First-principles data

- beta-Si<sub>3</sub>N<sub>4</sub>, B-for-Si substitution next to a C-for-N substitution, N site surrounded by 3 Si atoms averaging 1.73 Å away, m<sub>tot</sub>(q = +2) = 0 μB, m<sub>tot</sub>(q = +1) = 1 μB: HSE06 + one-dimensional multiphonon theory (remark: depends on where the coupling is taken; such values missed their lab check badly, and real capture can be far faster) hole-capture cross section of the +1 charge state at room temperature, direct multiphonon process 1.6e-24 cm², hole-capture cross section of the +1 charge state at 450 K, direct multiphonon process 1.9e-22 cm², hole capture coefficient C<sub>p</sub> at room temperature by direct multiphonon capture, initial charge state +1 1.9e-17 cm³/s
- amorphous SiO<sub>2</sub> surface with 1.4 free OH/nm², etch step (*O)2SiF2 + H2O(g) → (*O)SiF2(OH) + *OH (H2O breaking the Si-O back bond; once the site has reacted with 1 HF), Si site with initial bond lengths Si-F 1.58, 1.58 Å and Si-O 1.59, 1.61 Å, breaking the 1.61 Å bond, 1.45 nm² cell: RPBE//r2SCAN+rVV10 (remark: r2SCAN+rVV10 missed its lab check on barriers; one patch of a glass that a learned potential made; one site of one small amorphous model; the surface is metastable, as it has a lower form) energy barrier from the adsorbed reactants to the transition state 1.35 eV, E<sub>TS</sub> (relative to separated reactants) 1.52 eV, ΔE‡_rev 1.97 eV, overall forward barrier (maximum energy rise between any two states in reaction order) 1.52 eV
- Hf in P63/mmc, interstitial C, under 1 bar each of CH4 and H2, if no compound forms: PBEsol on rescaled r2SCAN geometries (remark: the same calculation in r2SCAN missed its lab check on heats of solution; beyond the dilute limit, so only a formal value) common logarithm of the equilibrium C-to-host atom ratio in solid solution at 100 °C 17.2, common logarithm of the equilibrium C-to-host atom ratio in solid solution at 400 °C 11.9, common logarithm of the equilibrium C-to-host atom ratio in solid solution at 800 °C 9.6
- amorphous 3:2:1 indium-gallium-zinc oxide, O atom (bonded to 2 In and 1 Ga; 3.58 Å from the defect) at interstitial H (charge +1; as a hydroxyl; nearest metals In at 2.5 Å, Zn at 2.5 Å, Zn at 2.8 Å, In at 2.9 Å and In at 3.0 Å): r2SCAN (remark: not checked against measurements; a learned potential made the glass; without the cell's charged background, about 0.2 eV higher per unit of positive charge; with the core hole its sign may differ) O 1s binding energy shift in the initial-state approximation, relative to the O mean in the pristine film -0.60 eV, initial-state O 1s core-level binding energy shift relative to the same atom in the defect-free structure -0.18 eV
- fluorosilicate glass (SiOF) with 7% F (modelled as Si36F8O68), reaction Si-O + HBr → Si-Br + H-O of one molecule with one Si-O bond, at one 1.63 Å bond picked for a low product, with the attacked Si bonded to 4 O, and the leaving O to 2 Si at an angle of 128° to the bond: r2SCAN+rVV10 (remark: the glass is a bond-switching model) ΔZPE of the pre-reaction complex (vs. free molecule + bare glass) 0.05 eV, ZPE correction to ΔE<sub>rxn</sub> (relative to the separated gas molecule and glass) 0.13 eV
- w-AlN, Y-for-Al substitution next to a Zr-for-Al substitution, charge -1, spin 1, about Cs symmetry, nucleus: Al with 4 N at 1.83 to 1.90 Å, 3.2 Å from the atom with the most spin, mean of 2 alike: DD-PBE0 on HSE06 geometries (remark: sensitive to the k-mesh; the sign means little, as η is near 1) ²⁷Al nuclear quadrupole coupling constant (NQCC) -3.14 MHz
- ScF<sub>3</sub>(100) slab at its fivefold-coordinated site, reaction Sc(OH)2* + F* + H2O(g) → Sc(OH)3* + HF(g) at a top Sc atom (originally bonded to 5 F), surface area of 1.62 nm² per cell: r2SCAN+rVV10 (remark: not checked against measurements; includes a rearrangement of the surface) ΔE<sub>uptake</sub> of the ligand 0.60 eV
- second saddle point along the path for aqueous-phase Si–N cleavage by HF<sub>2</sub>⁻ in a SiF<sub>3</sub>–NHSiH<sub>3</sub> cluster representing silicon nitride, 2 further explicit waters, etchant at 1 mol/L, associative path; at this point: H transfer: B3LYP-D4/C-PCM Si(central)–N(leaving) bond length 1.790 Å, imaginary-mode frequency ν<sub>i</sub> (magnitude) 344 cm^-1
- 3C-SiC(001)-2×1 with the rest of the surface covered by H, reaction SiH3* → SiH2* + H* (decomposition of an adsorbed fragment; the group's H moves to a surface Si atom that is bonded to its site) at the two atoms of one dimer (Si-SiH3 and bare Si), A = 1.52 nm² per surface cell: r2SCAN+rVV10 transition-state interatomic distance of the H–Si bond made in the reaction 1.77 Å, transition-state interatomic distance of the Si–H bond broken in the reaction 1.78 Å, lower bound on the imaginary mode frequency at the first-order saddle point 1134 cm^-1
- Ba-substituted perovskite SrTiO<sub>3</sub> (4 Ba on Sr sites per 8 formula units), one quasi-random cell, (111) film at 0% biaxial strain, space group Cc, pseudocubic axes a ≤ b ≤ c, single domain at 0 K and fixed strain: PBEsol (remark: the same calculation in r2SCAN+rVV10 missed its lab check; for one orientation of the dopants; seems to include a switch that may be irreversible; the cell is polar, so this may be a frozen ferroelectric's response; omits the quantum motion that keeps real SrTiO3 non-polar) large-signal ε<sub>r</sub> (E ⊥ film plane, ±1 MV/cm) 403, out-of-plane induced polarization at 1 MV/cm (stiffer sense) 24.92 μC/cm², stored energy density at an out-of-plane field of 1 MV/cm in the stiffer direction 3.71 J/cm³
- amorphous In-Zn oxide (In:Zn = 2:1), Zn atom (bonded to 5 O; to 4 O without the defect; 1.53 Å from the defect) at an O vacancy (charge +2; the missing O was bonded to 2 In and 1 Zn; nearest metals Zn at 1.5 Å, In at 2.1 Å, Zn at 2.7 Å, In at 2.9 Å and Zn at 3.1 Å): r2SCAN (remark: not checked against measurements; a learned potential made the glass; without the cell's charged background, about 0.2 eV higher per unit of positive charge; with the core hole its sign may differ) Zn 1s binding energy shift in the initial-state approximation, relative to the Zn mean in the pristine film -0.33 eV, initial-state Zn 1s core-level binding energy shift relative to the same atom in the defect-free structure -0.26 eV
- amorphous indium-zinc oxide (1:1 In:Zn), O atom (bonded to 3 In and 1 Zn; 3.87 Å from the defect) at an O vacancy with one H 2.0 Å away (charge -1; as H on metal; the missing O was bonded to 1 In and 3 Zn; the metals nearest to the vacant site are In at 1.6 Å, Zn at 1.9 Å, Zn at 2.1 Å, Zn at 2.6 Å and Zn at 3.3 Å): HSE06 on r2SCAN geometries (remark: such values missed their lab check; a learned potential made the glass; it may ionize in a larger cell; metals trap two of the electrons, and in HSE06 such forms are almost never as stable as charge +1) ¹⁷O quadrupole coupling constant (C_Q) -2.57 MHz
- Os<sub>2</sub>Al<sub>3</sub> in I4/mmm, unsupported 1.42-nm-thick nanosheet with (001) faces, made, 10 atomic planes, both surfaces ending in Al 1.26 Å above the adjacent Os plane as cut: r2SCAN density of states at the Fermi level 0.225 states/(eV atom)
- MoP in P-6m2, vacancy-mediated Ag diffusion, Mo sublattice, paired with V_Mo, rich limits at the elemental references or the onset of spontaneous vacancy formation, other compounds not considered: PBEsol on r2SCAN geometries (remark: the same calculation in r2SCAN missed its lab check; a structure wasn't relaxed in its final electronic state; diffusion in real samples may be far faster) Q with thermal equilibrium vacancies (Mo-rich limit) 6.26 eV, Q with thermal equilibrium vacancies (P-rich limit) 4.73 eV
- bulk GaP (F-43m) in which 1.56% of the phosphorus sites are occupied by silicon (impurity density 3.9×10²⁰ cm⁻³), periodic dopants in charge state q = 0, undoped lattice parameters from r2SCAN, w/o SOC: r2SCAN (remark: the same calculation in HSE06 missed its lab check) computed bandgap shift of the undoped host with the same number of holes and a uniform compensating background 0.012 eV, hole optical effective mass (undoped host, same hole concentration, jellium background) 0.441 m0, unscreened plasma frequency ħω_p (undoped host, same hole density, compensating jellium) 1.10 eV
- TS2 for H<sub>3</sub>O⁺-promoted hydrolytic cleavage of the Si–Ge bond of Si(OH)<sub>3</sub>–GeH<sub>3</sub>, a cluster model of SiGe, in water, 3 further explicit waters, etchant at 1 mol/L, associative path; at this point: Si-Ge breaks and H transfer: ωB97M-V/SMD//B3LYP-D4 Si-Ge Wiberg bond order (bond to the leaving group) 0.30, intrinsic atomic orbital (IAO) charge on the Si center 1.85 e, IAO partial charge of the leaving germanium atom -0.32 e
- one argon atom introduced into the amorphous TiSi structure, in one cell, at the most stable site, with nearby atoms Ti 2.50, Ti 2.67, Si 3.13 Å away: r2SCAN (remark: a most stable site has a host atom moved to another place, and a lower one may have been missed; a learned potential made the glass) QTAIM charge on Ar -0.16 e, approximate partial volume of Ar 45.8 Å^3, maximum host-atom displacement d<sub>max</sub> (found for silicon) 1.84 Å
- amorphous In-Ga-Zn oxide (In:Ga:Zn = 2:3:1), In atom (bonded to 5 O; 3.95 Å from the defect) at an O vacancy holding one H (charge +1; as H on metal; the missing O was bonded to 2 In and 1 Ga; nearest metals Ga at 1.9 Å, In at 1.9 Å, In at 2.5 Å, Ga at 2.9 Å and Zn at 3.0 Å): HSE06 on r2SCAN geometries (remark: such values missed their lab check, which had only other elements; a learned potential made the glass) quadrupole coupling constant C_Q of ¹¹⁵In 352 MHz
- single Co atom adsorbed on monolayer 1T-ZrS<sub>2</sub>: r2SCAN+rVV10 (remark: this method missed its lab check on barriers; may depend on the cell and k-mesh; assumes that the spin changes freely along the path) activation energy for adatom hopping along the easiest direction 0.872 eV
- diffusion of the interstitial H along the (112)[1-10] symmetric tilt grain boundary in C11b MoSi2: PBEsol (remark: not checked against measurements) migration energy barrier in the [1-10] direction 0.81 eV, migration energy barrier in the [11-1] direction 1.25 eV, minimum migration barrier over directions, relative to the bulk value 0.39 eV, migration barrier in the easiest direction minus the bulk's, plus the segregation energy -0.53 eV
- a Ga vacancy near the interface of pseudomorphic Al0.5Ga0.5N on GaN(0001), 4.2 Å into the GaN from interface 2, the N face, (000-1), of GaN against Al0.5Ga0.5N, at a site bonded to 4 N: HSE06 (remark: one site in one model; a broken-symmetry spin state; this method missed its lab check) effective correlation energy U (negative for negative-U behavior), charge state 0 0.69 eV
- bare InP(110), surface In atom (bonded to 2 P, and to F and Cl of the adsorbate; 0.7 Å below the adsorbate-free surface's top heavy atom) beside reacted ClF3 (split into Cl (on In and P), 2 × F (on In) and F (on P)), coverage 0.68 per nm²: PBEsol ΔSCF on r2SCAN+rVV10 geometries (remark: its lab check passed, but had no case like this; its calibration, in a metal, may not carry over; other products may be lower) In 3d5/2 binding energy (referenced to the vacuum level of the adsorbate-free surface, calibrated to one measured line) 449.71 eV
- clean C54-TiSi<sub>2</sub>(001), surface Si atom (bonded to 2 Si and 3 Ti, and to C of the adsorbate; 0.1 Å below the adsorbate-free surface's top heavy atom; one of 2 alike) beside intact adsorbed CF2, at a coverage of 0.64/nm²: r2SCAN+rVV10 (remark: the thin slab distorts; the surface is metastable, as it has a lower form; at best metastable, as a reacted form is lower) lower end of the Si–Si bond-length range 2.40 Å, upper end of the Si–Si bond-length range 2.50 Å, minimum bond distance r<sub>min</sub>(Si–Ti) 2.59 Å, maximum Si–Ti bond length 2.68 Å, Si(surface)-C(adsorbate) bond distance 1.92 Å
- ZrN in Fm-3m, interstitial Fe: r2SCAN net Bader charge of iron 0.17 e, Fe magnetic moment 0 μB, defect relaxation volume 15.4 Å^3, d<sub>min</sub>(Fe-N) 1.93 Å, d<sub>min</sub>(Fe-Zr) 2.03 Å